CoIrF6 (R-3, no. 148) (P = 3 GPa) was studied in PBEsol (remark: without LO-TO splitting), where its highest Γ-point phonon frequency equals 568 cm^-1.
Au5In (P-6m2) was studied in optPBE-vdW, where its cell volume per atom equals 19 A^3/atom.
Within TASK, Pb3Zn2Te5 (I-4m2, no. 119) is found to have a hole effective mass (harmonic mean over directions) of 0.499 m_e.
Mg3InGe8 (R-3m, no. 166) was studied in MACE-MPA-0 (machine-learned potential) (remark: without LO-TO splitting), where its highest Γ-point phonon frequency equals 215 cm^-1.